First-principles data

1. Ba₄Pd₂Au [R-3m]: PET-OMAD-S (machine-learned potential) mean atomic volume 32 Å3/atom
2. Na₂LaSbTe₃S [Pm]: GGA-PBEsol mean atomic volume 30 Å3/atom
3. Al3B3N3SbP2 [P31m]: GGA-PBEsol mean atomic volume 12 Å3/atom
4. Zr5Ru4Ni [P4/mmm]: GGA-PBEsol mean atomic volume 17 Å3/atom